First-principles data

Task: estimate the r2SCAN on HSE06 geometries result for N at the O position adjacent to Nb at the Hf position (N_O–Nb_Hf) in m-HfO2 (charge +1, spin 1/2, on the O site with 3 Hf at a mean 2.08 Å, about C1 symmetry, nucleus: Hf with 6 O at 2.04 to 2.24 Å and 1 N at 2.17 Å, 2.17 Å from the atom with the most spin) (remark: hardly checked against measurements for such a metal; this charge is never the stable one; the isotropic part lacks core polarization).
Answer: isotropic hyperfine coupling constant of ¹⁷⁷Hf -20.4 MHz and ¹⁷⁷Hf anisotropic hyperfine parameter b (A∥ = a + 2b) 1.07 MHz

Task: estimate the HSE result for Sc at the Hf position adjacent to Sc at the Hf position (Sc_Hf–Sc_Hf) in hafnium zirconium oxide (HfZrO4) in Pc, No. 7 (polar orthorhombic phase, Hf and Zr in alternate (001) planes, charge -1, spin 1/2, about C1 symmetry, nucleus: Hf with 7 O at 2.03 to 2.28 Å, 4.67 Å from the atom with the most spin) (remark: this charge is never the stable one; the isotropic part lacks core polarization).
Answer: isotropic hyperfine coupling constant of ¹⁷⁷Hf 4.56 MHz and ¹⁷⁷Hf anisotropic hyperfine parameter b (A∥ = a + 2b) 1.04 MHz